DFT results

CdHgZnSe3 (P3m1) was studied in PBEsol (remark: doubtful), where its C44 equals 15.30 GPa, its ν_H equals 0.361, its aggregate compressional wave velocity V_P equals 3.454 km s⁻¹, its transverse acoustic velocity v_T in polycrystalline form equals 1.612 km s⁻¹ and its θ_D from the mean sound velocity equals 181.5 K.

CdBi2 (I4122) was studied in PET-MAD-S 1.6 (machine-learned potential), where its C44 equals 16.75 GPa and its ν_H equals 0.322.

Within MACE-MPA-0 (machine-learned potential), ZrCrN2 (P-3m1) (remark: not the ground state) is found to have a C44 of 78.99 GPa.

Within SevenNet-l3i5+D3(BJ) (machine-learned potential), 1T-SnSSe is found to have a C44 of 9.02 GPa.